DFT results

Q: What does PBEsol give for the titanium nickel silicide TiNiSi2 in Pmmm (with the lattice vectors of TiPtSi2)?
A: The N(E) within ~0.2 eV of E_F is 0.546 states/eV per atom, the average electron speed at the Fermi level is 3.994 10⁵ m/s and the maximum atom-resolved spin moment is 0.000 μ_B.

Task: estimate the optB88-vdW+SOC result for IrCo5 intermetallic in P-62m (+3.6% shear, axes [1-100] and [0001]).
Answer: N(E) within ~0.2 eV of E_F 1.323 states/eV per atom, maximum atom-resolved spin moment 1.569 μ_B and magnitude of the largest atomic orbital magnetic moment 0.092 μ_B

Task: estimate the LDA (VWN) result for L12 Fe3Ga (uniaxially strained by +1.5% along [111]).
Answer: N(E) within ~0.2 eV of E_F 0.627 states/eV per atom, average electron speed at the Fermi level 2.552 10⁵ m/s, spin polarisation of the electronic states near the Fermi level 0.21 % and maximum atom-resolved spin moment 2.282 μ_B
When unstrained Fe3Ga (Fm-3m) is measured, the ordered moment is 2.18 μB (for Fe, 298 K, site D).

Task: estimate the MN15-L result for CoAu3 intermetallic in Pm-3m (with the lattice vectors of CoPt3).
Answer: N(E) within ~0.2 eV of E_F 0.438 states/eV per atom, average electron speed at the Fermi level 5.532 10⁵ m/s and maximum atom-resolved spin moment 2.210 μ_B

Task: estimate the LDA result for In4AlN4Sb in R3m (+1% equibiaxial strain in (0001)).
Answer: N(E) within ~0.2 eV of E_F 0.157 states/eV per atom

Q: What does r²SCAN give for Tl2TaCl2Br4 in C2/m (remark: doubtful: a missing or small moment may come from starting with too little spin, or none)?
A: The N(E) within ~0.2 eV of E_F is 0.838 states/eV per atom.

Task: estimate the HSE06 result for the ytterbium nickel arsenide YbNi2As2 in I4/mmm (+2% equibiaxial strain in (100)).
Answer: N(E) within ~0.2 eV of E_F 0.360 states/eV per atom, strain energy 8.911 meV/atom and mean in-plane stress σ_∥ (positive = tensile) 4.102 GPa

Task: estimate the SG4 result for the strontium lanthanum zinc silicide SrLaZn2Si2 in P-3m1.
Answer: N(E) within ~0.2 eV of E_F 0.433 states/eV per atom

Q: What does HSE06 give for the uranium iron silicide UFe4Si4 in I4/m (+3.6% equibiaxial strain in (001)) (remark: not the ground state)?
A: The N(E) within ~0.2 eV of E_F is 0.250 states/eV per atom, the spin polarisation of the electronic states near the Fermi level is -19.41 % and the maximum atom-resolved spin moment is 2.502 μ_B.

Task: estimate the r²SCAN result for TiTa4Fe5 in P4/mmm (remark: doubtful).
Answer: N(E) within ~0.2 eV of E_F 0.800 states/eV per atom, spin polarisation of the electronic states near the Fermi level 25.41 % and maximum atom-resolved spin moment 1.974 μ_B

Task: estimate the LDA result for beta-Cr2N in P-31m (-2.4% uniaxial strain along [0001]).
Answer: N(E) within ~0.2 eV of E_F 0.989 states/eV per atom

Q: What does optB88-vdW give for Hg3PbTe4 in Pm-3m?
A: The N(E) within ~0.2 eV of E_F is 0.583 states/eV per atom.

Q: What does HSE06 give for the niobium manganese telluride NbMn2Te6 in C2/m (+1.6% equibiaxial strain in (010))?
A: The N(E) within ~0.2 eV of E_F is 0.429 states/eV per atom, the spin polarisation of the electronic states near the Fermi level is 40.32 % and the maximum atom-resolved spin moment is 3.978 μ_B.

Task: estimate the LDA (VWN) result for VMo8 intermetallic in I4/mmm.
Answer: N(E) within ~0.2 eV of E_F 0.568 states/eV per atom

Q: What does HSE06 give for the strontium tantalum platinum silicide Sr2TaPt4Si3 in P-4m2?
A: The N(E) within ~0.2 eV of E_F is 0.372 states/eV per atom.

Task: estimate the r²SCAN result for CrCuAl intermetallic in I4mm (remark: not the ground state; doubtful).
Answer: N(E) within ~0.2 eV of E_F 0.579 states/eV per atom, average electron speed at the Fermi level 3.019 10⁵ m/s, elastic stiffness c11 351.6 GPa, elastic stiffness c12 35.44 GPa, elastic stiffness c13 132.7 GPa and elastic stiffness c33 241.4 GPa